First-principles data

## cubic Mn3Sb (Pm-3m)
DFT (PBE) results
largest atomic moment: 3.04 μB
magnetisation: 0.41 T
size of the spin polarisation at Fermi level: 10 %
lead of parallel spins over the best other order: -2 meV per magnetic atom

## ZrCoPH (P4/nmm, no. 129)
r2SCAN meta-GGA results
largest atomic moment: 0.82 μB
magnetisation: 0.00 T
size of the spin polarisation at Fermi level: 0.0 %
lead of parallel spins over the best other order: -23 meV per magnetic atom

## Pb2Fe5O9 (P-3m1)
r2SCAN meta-GGA results
largest atomic moment: 3.67 μB
magnetisation: 0.00 T
size of the spin polarisation at Fermi level: 0.0 %
lead of parallel spins over the best other order: -198 meV per magnetic atom

## LiMnF4 (P21/c, no. 14)
r²SCAN+rVV10 results
largest atomic moment: 3.20 μB
magnetisation: 0.00 T
lead of parallel spins over the best other order: -2 meV per magnetic atom

## Ca4La2Co9Ni4Sb (I4/mcm, no. 140)
r2SCAN meta-GGA results
largest atomic moment: 1.91 μB
magnetisation: 0.53 T
size of the spin polarisation at Fermi level: 43 %
lead of parallel spins over the best other order: 9 meV per magnetic atom

## GdBiSb4 (P21/m, no. 11)
r2SCAN meta-GGA results
largest atomic moment: 7.12 μB
magnetisation: 0.00 T
size of the spin polarisation at Fermi level: 0.0 %
lead of parallel spins over the best other order: -12 meV per magnetic atom

## Fe3Ge2Sb (P6/mmm, no. 191)
r2SCAN meta-GGA results
largest atomic moment: 2.47 μB
magnetisation: 0.00 T
size of the spin polarisation at Fermi level: 0.0 %
lead of parallel spins over the best other order: -52 meV per magnetic atom

## UNiSi (Pnma, no. 62)
r2SCAN meta-GGA results
largest atomic moment: 2.01 μB
magnetisation: 0.00 T
size of the spin polarisation at Fermi level: 0.0 %
lead of parallel spins over the best other order: -16 meV per magnetic atom

## Cs5CrP2H2 (P42/m)
r²SCAN+rVV10 results
largest atomic moment: 2.57 μB
magnetisation: 0.10 T
size of the spin polarisation at Fermi level: 100 %
lead of parallel spins over the best other order: 6 meV per magnetic atom

## RuReCl6 (P-31m)
r²SCAN+rVV10 results
largest atomic moment: 1.58 μB
magnetisation: 0.00 T

## Lu2MnSi4 (Amm2)
r2SCAN meta-GGA results
largest atomic moment: 1.69 μB
magnetisation: 0.00 T
size of the spin polarisation at Fermi level: 0.0 %
lead of parallel spins over the best other order: -71 meV per magnetic atom

## NaCuF3 (Pbam, no. 55)
r2SCAN meta-GGA results
largest atomic moment: 0.73 μB
magnetisation: 0.00 T
lead of parallel spins over the best other order: -48 meV per magnetic atom